MgHg3Te4 in R3m, (11-20) surface, 6.9 Å film / HSEsol / electron affinity 3.88 eV
ilmenite-type ZnSiO3(11-20) slab in R-3, #148, 7.1 Å film / HISS / electron affinity 3.08 eV
TiMo2S5Se, sheet / PBEsol (remark: doubtful) / electron affinity 5.87 eV
tetragonal mercury phosphide HgP2(001) slab in P4_32_12, #96, 4.9 Å film / LDA / electron affinity 3.51 eV
trigonal magnesium cadmium selenide MgCd2Se3(10-10) slab in P-3m1, #164, 6.8 Å film / r2SCAN / electron affinity 3.71 eV
monoclinic B1 Ba1 Cu1 Se3(001) slab in C2/m, #12, 7.1 Å film / vdW-DF / electron affinity 2.97 eV
rhombohedral Ca1 Mg1 P2 Se6 in R3, #146, free-standing 2D crystal, 3 layers / r2SCAN+D3(BJ) / electron affinity 4.01 eV
orthorhombic Mo1 Se1 Te1 in Pnnm, #58, free-standing 2D crystal, 2 layers / HSE06+D3 / electron affinity 3.71 eV
KLuO2 in P63/mmc, (11-20) surface, 5.0 Å film / HISS+SOC / electron affinity 1.01 eV
rhombohedral indium bismuth telluride InBiTe2(11-20) slab in R3m, #160, 11.0 Å film / HISS / electron affinity 3.69 eV
orthorhombic potassium gallium hydride KGaH2(001) slab in Cmcm, #63, 4.5 Å film / r2SCAN+D3(BJ)-ATM+SOC / electron affinity 1.61 eV
monoclinic cadmium mercury telluride CdHg2Te3(010) slab in Cc, #9, 13.8 Å film / r2SCAN / electron affinity 4.37 eV
monoclinic Ge3 I2 S2 in C2/m, #12, free-standing 2D crystal, 2 layers / rVV10 / electron affinity 4.21 eV
InCrS3, neutral S vacancy (next to 1 Cr and 2 In) in a sheet, 20-atom cell / r2SCAN (remark: doubtful) / electron affinity 5.43 eV
rhombohedral potassium gadolinium telluride KGdTe2(10-10) slab in R-3m, #166, 7.7 Å film / HSE12 / electron affinity 3.93 eV
monoclinic scandium gallium aluminum oxide ScGa2AlO6(001) slab in C2/c, #15, 10.3 Å film / r2SCAN / electron affinity 3.61 eV
Y2Zr2O7 in C2/m, (010) surface, 9.4 Å film / r2SCAN / electron affinity 1.79 eV
niobium molybdenum selenide NbMo2Se6, neutral Se-site vacancy (V_{Se}) (next to 1 Mo and 2 Nb) in a sheet, 27-atom cell / HSE06+SOC (remark: doubtful) / electron affinity 5.25 eV
monoclinic Ag1 Bi2 F1 S3(010) slab in P2_1/m, #11, 5.9 Å film / HSE06 / electron affinity 3.98 eV
monoclinic yttrium nickel fluoride Y2NiF8(110) slab in C2/m, #12, 11.0 Å film / PBEsol / electron affinity 3.78 eV
At2Br in C2, sheet, 1 layer / r2SCAN+D3(BJ) / electron affinity 4.78 eV
triclinic barium vanadium tin fluoride BaVSn2F8(010) slab in P-1, #2, 16.5 Å film / PBEsol / electron affinity 2.45 eV
monoclinic calcium lanthanum silver selenide CaLaAgSe3(001) slab in P2_1/m, #11, 17.9 Å film / N12-SX / electron affinity 3.58 eV
In6TeS2Se3, sheet / BLYP+D3(BJ) (remark: doubtful) / electron affinity 3.97 eV
tetragonal O4 Se1 Sr1(001) slab in I4_1/a, #88, 12.1 Å film / HSE06 / electron affinity 2.68 eV
hexagonal Hf1 Po1(10-10) slab in P6_3/mmc, #194, 6.4 Å film / TASK / electron affinity 3.03 eV
orthorhombic mercury zinc sulfide HgZn2S3(010) slab in Cmc2_1, #36, 10.2 Å film / r2SCAN / electron affinity 4.41 eV
CaTiN2 in Pmmn, (100) surface, 3.6 Å film / r2SCAN+rVV10 / electron affinity 1.43 eV
Li2SrAg2P2 in R-3m, (10-11) surface, 11.0 Å film / MS-B86bl / electron affinity 2.86 eV
orthorhombic ordered InSe0.5S0.5(110) slab in Pmn2_1, #31, 11.4 Å film / vdW-DF3-opt1 / electron affinity 5.05 eV
BaTiF6 in R-3m, (11-20) surface, 3.7 Å film / vdW-DF3-opt2 / electron affinity 4.19 eV
cubic cesium silver iron chloride Cs2AgFeCl6(110) slab in Fm-3m, #225, 7.1 Å film / PBEsol (remark: not the ground state) / electron affinity 5.54 eV